Simulation summary

Within PBEsol, In2HgPt3 (P4/mmm) is found to have a volume per atom of 17.4 Å³/atom. Within PBEsol, NiCo3 (P63/mmc) (-0.8% axial strain in the [1-100] direction) is found to have an a-axis lattice constant of 4.878 Å, a lattice parameter c of 3.975 Å, a volumetric mass density of 9.497 g/cm^3, an average nearest-neighbor distance ⟨d_NN⟩ of 2.428 Å, a shortest bond length from Ni to its first coordination sphere of 2.438 Å and a distance from nickel to the furthest atom in its first coordination sphere of 2.459 Å. Within PBEsol, Cd3SbCl3 (Pm) is found to have a v_t (polycrystal) of 1.170 km s⁻¹ and a Θ_D (elastic) of 120.7 K. Pb3Ru4Mn (I4/mmm) was studied in r2SCAN, where its net magnetization equals 0.00 μB/atom. Within GAM, HfLi2K2S4 (C2/m) (+2.25% [010]/[001] shear strain) (remark: doubtful) is found to have a hole effective mass m_h* harmonically averaged over directions of 0.839 m0. H4MnO2F2 (C2/m) (lattice fixed to that of H4CuO2F2) was studied in r2SCAN+rVV10, where its average nearest-neighbor distance ⟨d_NN⟩ equals 1.215 Å and its mean distance d_avg of the 4 nearest atoms from the Mn site equals 2.024 Å. Within r2SCAN+D4, Zn2HgMg2Te5 (I-4m2) is found to have a conduction-band effective mass of 0.13 m0. Within GLLB-SC, TlAgNa2F6 (R3) (at 7.5 gigapascals) is found to have a calculated E_g of 3.61 eV. Within PBE0-1/3, ordered Cd0.75Hg0.25Te (Fmm2) is found to have a calculated E_g of 2.22 eV. Experimentally, Cd0.75Hg0.25Te (alloy, F-43m) has an optical gap of 1.15 eV (film, electrodeposited as x = 0.72, annealed at 300 C with Hg loss, optical absorption). Within r2SCAN+rVV10, Ru7Ti2 (Fmmm) is found to have a near-Fermi-level density of states (DOS, window half-width ≈ 0.2 eV) of 1.194 states/eV per atom. In3Mg2 (R-3m) (-4.5% equibiaxial strain in (11-20), other strain components zero) was studied in r2SCAN, where its calculated E_g equals 0.00 eV. Within HSE06, W3VS4Te4 (P3m1) (remark: doubtful: it includes the strain energy of another functional's geometry) is found to have a formation energy from the elements of -0.32 eV per atom.